Calculated properties

| Crystal | System | Theory | Vacuum-referenced valence-band maximum (VBM) of the slab [eV] | Conduction band minimum of the slab relative to vacuum [eV] |
|---|---|---|---|---|
| α-quartz SiO2(0001) with 9.7 geminal silanols per nm², after replacing 3.5 OH per nm² by F | 1.44 nm² cell | HSE06//r²SCAN+rVV10 | -9.31 | -1.81 |